{"compound": "Ru₃Rh₂Pt", "space_group": "P3m1, No. 156", "method": "mBEEF", "calculated electronic band gap [eV]": 0.00}
{"compound": "HgSnBi₂", "space_group": "I4̄2d, No. 122", "method": "HSE06", "calculated electronic band gap [eV]": 0.00}
{"compound": "RbKHgP", "space_group": "P6₃mc, No. 186", "method": "HISS", "calculated electronic band gap [eV]": 0.00}
{"compound": "rock-salt baria", "experiment": "band gap = 4.2 eV (single crystal)", "method": "rSCAN", "calculated electronic band gap [eV]": 2.35}
{"compound": "AgGeP₂", "space_group": "I4̄2d, No. 122", "method": "HSE06", "calculated electronic band gap [eV]": 0.00}
{"compound": "LiNbOsSn", "space_group": "F-43m", "method": "N12", "calculated electronic band gap [eV]": 0.35}
{"compound": "Zn₄S₃Se", "space_group": "Pmm2, No. 25", "method": "DD-RSH-CAM", "calculated electronic band gap [eV]": 3.55}
{"compound": "Rh₂IrSb", "space_group": "I4/mmm, No. 139", "method": "PBEsol+SOC", "calculated electronic band gap [eV]": 0.00}
{"compound": "TiFe₃Al₂", "space_group": "P4/mmm, No. 123", "method": "PBEsol+SOC", "calculated electronic band gap [eV]": 0.00}
{"compound": "W₂NbSi₆", "space_group": "Fmmm, No. 69", "method": "HISS", "calculated electronic band gap [eV]": 0.00}
{"compound": "Li₂PbGeCl₆", "space_group": "R3, No. 146", "method": "EV93", "calculated electronic band gap [eV]": 4.21}
{"compound": "TaV3Rh4", "space_group": "I4/mmm", "method": "HSE06", "calculated electronic band gap [eV]": 0.00}
{"compound": "BaPtGaSn₂", "space_group": "Fmm2, No. 42", "method": "HSE12s", "calculated electronic band gap [eV]": 0.00}
{"compound": "ZnGa₂SnN₄", "space_group": "I4̄, No. 82", "method": "PBEsol", "calculated electronic band gap [eV]": 0.74}
{"compound": "TaZrCN", "space_group": "R3m", "method": "PBEsol", "calculated electronic band gap [eV]": 0.00}
{"compound": "HgZn₃SeTe₃", "space_group": "Pmm2, No. 25", "method": "PBEsol", "calculated electronic band gap [eV]": 0.33}